Simulation summary

Crystal, System, Theory, Remark, Result
unsupported 6-cation-layer (100) slab cleaved from ferroelectric o-Hf0.5Zr0.5O2 (Pca21), "polar axis c, Hf and Zr in alternate planes, with 4 H2O taken up on each face per 26 Å² cell", one-shot HSE06 on r2SCAN+rVV10 orbitals and geometries, the same calculation in r2SCAN+rVV10 missed its lab check; the bare film is only metastable, "energy of adsorption on the initially bare film, per H2O (negative when energetically favoured) -0.857 eV"
freestanding (110)-oriented tetragonal ZrO2 (P42/nmc) thin film with a thickness of 6 cation layers, "indexed on a 3.6 × 3.6 × 5.2 Å cell, with 4 H2O taken up on each face per 26 Å² cell", HSE06 on r2SCAN+rVV10 geometries, the same calculation in r2SCAN+rVV10 missed its lab check; the bare film is only metastable, "energy of adsorption on the initially bare film, per H2O (negative when energetically favoured) -1.054 eV"
unsupported 5-cation-layer (111) slab cleaved from ferroelectric o-HfO2 (Pca21), "polar axis c, with 1 × (O replaced by N on the positive face and H⁺ added on the negative face) per 45 Å² cell", one-shot HSE06 on r2SCAN+rVV10 orbitals and geometries, not checked against measurements, "energy change ΔE on adding charges to the faces of the bare film by uptake of NH3 and loss of H2O (per pair, negative when favoured) 0.374 eV"
"wurtzite AlN (0001) slab model (space group P63mc, 6 cation layers, no substrate)", "2×2 cell, with 1 × (NH2⁻ added on the positive face and H⁺ added on the negative face) per 33 Å² cell", LDA on r2SCAN+rVV10 geometries, "not checked against measurements; unsure, as the film's gap is nearly or fully closed in r2SCAN+rVV10; without spin, though a triplet is lower in r2SCAN+rVV10; includes the effect of the field from its faces' net charge; the bare film is only metastable; it may have no barrier to the lower form; only metastable", "NH3 uptake energy of the bare film, normalised to the number of charge pairs placed on its faces (negative if favourable) -5.400 eV"